Computed values

| compound | case | theory | remark | result |
|---|---|---|---|---|
| gaseous Rh(iPr-amd) | name: (N,N'-diisopropylacetamidinato)rhodium | binary-encounter-Bethe (BEB) theory on Hartree-Fock orbitals with an ωB97M-V threshold | not checked against measurements; Hartree-Fock's electronic state may differ from DFT's; a ground state's spin is unsure; spin-contaminated | Maxwellian-averaged ionization rate coefficient at an electron temperature of 2 eV 1.4e-15 m³/s; Maxwellian-averaged ionization rate coefficient at an electron temperature of 3 eV 8.1e-15 m³/s; Maxwellian-averaged ionization rate coefficient at an electron temperature of 5 eV 4.5e-14 m³/s; Maxwellian-averaged ionization rate coefficient at an electron temperature of 10 eV 2.2e-13 m³/s |
| cubic zinc-blende GaN with 12.5% of the cations substituted by Ca and 12.5% by Ti | stress-free, one quasi-random Ga36Ca6Ti6N48 cell | LDA | not checked against measurements | cell length a 4.552 Å |
| reaction Rh(EtCp)(CO)2* → Rh(cyclo[C(CHCH3)CHCHCHCH])(CO)2* + H* on Rh(111) | - | RPBE//rev-vdW-DF2 | this method puts whole depositions too far uphill; a ligand is bound by another atom than usual | surface reaction energy ΔE, each adsorbate in its own cell 0.07 eV |
| gas-phase fragmentation of the CHI₂⁻ anion to CI₂⁻ and atomic hydrogen | - | ωB97M-V//ωB97X-D3(BJ) | not checked against measurements | dissociation energy at 0 K 3.61 eV |
| hcp Ru(10-11) with 7.6 O atoms per nm², deposited at random and annealed | mean of 2 samples, cut with its top layer 0.34 Å above the next, 105 Å² surface cell | r²SCAN | not checked against measurements | fraction of reflected electrons with conserved in-plane wavevector 0.29; probability of electron reflection into another band 0.65 |
| Hf₀.₅Zr₀.₅O₂:Sc (Pca2₁, 12.5% cation-site substitution, 3.12% of O sites vacant for charge balance) | (001) film at -2% biaxial strain, one quasi-random Hf14Zr14Sc4O62 cell, single domain, axis 1 the long one and 3 along the polarization as counted from fluorite | r²SCAN+rVV10 | not checked against measurements; the polar phase is strongly distorted | stiffness tensor element c44 68 GPa; stiffness tensor element c55 62 GPa; stiffness tensor element c66 106 GPa |
| InGaZnO₄ in the amorphous phase | In atom (bonded to 5 O; 3.92 Å from the defect) at interstitial H (charge -1; as H on metal; nearest metals Zn at 1.6 Å, Zn at 1.8 Å, Ga at 2.6 Å, Zn at 2.7 Å and In at 3.2 Å) | LAK on r²SCAN geometries | such values missed their lab check, which had only other elements; a learned potential made the glass; usually not the lowest form at this charge; the sign means little, as η is near 1 | indium-115 quadrupolar coupling C_Q 154 MHz |
| gaseous InCl(AsH3) | name: (arsine)chloroindium | r²SCAN-D4//ωB97X-D3(BJ) | not checked against measurements | vertical ionization potential 8.71 eV; adiabatic ionization potential 8.21 eV; electron affinity (vertical) 0.44 eV; EA_ad 0.56 eV; E(neutral) − E(anion) at the anion's equilibrium geometry 0.66 eV |
| the aqueous equilibrium [Ga(H2PO4)(H2O)5]²⁺ ⇌ [Ga(H2PO4)(OH)(H2O)4]⁺ + H⁺ | ligand, in any protonation state: phosphate | DLPNO-CCSD(T)/CBS//B3LYP-D4 plus ωB97M-V/SMD solvation with no outer waters and a literature proton hydration energy | the same calculation in ωB97M-V/SMD missed its lab check; the method's mean absolute error on like measurements is 4.4 log units | pKa (25 °C) -1.0 |
| free pair of neutral vanadium and cobalt atoms | lowest electronic state found, relative to the separate atoms | scalar-relativistic r²SCAN | not checked against measurements | interatomic potential at 0.5 Å 1077.0 eV; interatomic potential at 0.6 Å 540.4 eV; interatomic potential at 0.7 Å 288.5 eV |
| amorphous In-Ga-Zn oxide (In:Ga:Zn = 5:1:3) | 24 Zn atoms, defect-free, quenched sample 4 | r²SCAN | not checked against measurements; a learned potential made the glass | site-to-site standard deviation of the initial-state zinc 1s core-level shift 0.28 eV; lowest Zn 1s binding energy relative to the mean over Zn atoms (initial state) -0.40 eV; largest upward shift of the Zn 1s core-level binding energy from its site-averaged value (initial-state model) 0.65 eV |
| rearranged form of amorphous Si3N4 with F and NH, after replacing 3.4 N per nm² by 3 F each | removal of one surface atom as SiF4(g), 1.16 nm² cell | rev-vdW-DF2//r²SCAN+rVV10 | not checked against measurements; a rebuilt layer, which a real surface needn't reach; an upper bound; one patch of a glass that a learned potential made | ΔE_rem (minimum over sites found, any ligands supplied by the surface) 3.26 eV |